Simulation summary

Compound	Space group	Case	Theory	Remark	Result
L10 IrV	P4/mmm	-	r²SCAN+SOC	-	electronic DOS in a window of about ±0.4 eV centered on the Fermi energy 1.043 states/eV per atom
BGa2LaRu2	P4/mmm	point defect Va_Ga^{×}, 24 atoms per supercell	MS-B86bl	-	electronic DOS in a window of about ±0.4 eV centered on the Fermi energy 0.445 states/eV per atom
Ca2Mg3Zn	P63/mmc	point defect Va_Mg^{×}, 36 atoms per supercell	HSE06	-	electronic DOS in a window of about ±0.4 eV centered on the Fermi energy 0.489 states/eV per atom
C6Ge5Si3	Cm	point defect As_Si (site 3 of 3), on 1 of 9 sublattice sites	r2SCAN	-	electronic DOS in a window of about ±0.4 eV centered on the Fermi energy 0.141 states/eV per atom
Au5Sn	R32	Ga substituting for Au (next to 9 Au and 3 Sn), 1 in 20	AM05	doubtful	electronic DOS in a window of about ±0.4 eV centered on the Fermi energy 0.280 states/eV per atom
NpSbSe	P4/nmm	-	AM05+SOC	-	electronic DOS in a window of about ±0.4 eV centered on the Fermi energy 1.759 states/eV per atom; largest local spin magnetic moment μ_spin 3.328 μB; max. abs. orbital moment on a single atom 3.222 μB
Ir2NiSc3	P-3m1	-	r2SCAN	-	electronic DOS in a window of about ±0.4 eV centered on the Fermi energy 0.469 states/eV per atom
Ni3PtSi2	P4mm	-	optB86b-vdW	-	electronic DOS in a window of about ±0.4 eV centered on the Fermi energy 0.247 states/eV per atom
AuPb3	I-42m	-	HSE06	-	electronic DOS in a window of about ±0.4 eV centered on the Fermi energy 0.417 states/eV per atom
IrNbO9W	P3	point defect H_i^{×}, 36 atoms per supercell	LDA	-	electronic DOS in a window of about ±0.4 eV centered on the Fermi energy 0.334 states/eV per atom
V4ZnGeC2	P-6m2	B substituting for C, 1 in 8	r²SCAN+SOC	-	electronic DOS in a window of about ±0.4 eV centered on the Fermi energy 0.632 states/eV per atom
Sc4C2Bi	R-3m	W substituting for Sc (site 2 of 2), 25% W	LDA	-	electronic DOS in a window of about ±0.4 eV centered on the Fermi energy 0.633 states/eV per atom
La4Si2Sb	I-42d	Ga substituting for Si, 1 in 8	LDA	-	electronic DOS in a window of about ±0.4 eV centered on the Fermi energy 0.774 states/eV per atom
IrRuSi2Sr	I-4m2	point defect Ag_Ru, on 1 of 5 sublattice sites	PBEsol	-	electronic DOS in a window of about ±0.4 eV centered on the Fermi energy 0.381 states/eV per atom
AgPPd5	P4/mmm	-	BEEF-vdW	-	electronic DOS in a window of about ±0.4 eV centered on the Fermi energy 0.513 states/eV per atom
rock-salt titanium carbide	-	point defect S_C, on 1 of 27 sublattice sites	MS0	-	electronic DOS in a window of about ±0.4 eV centered on the Fermi energy 0.160 states/eV per atom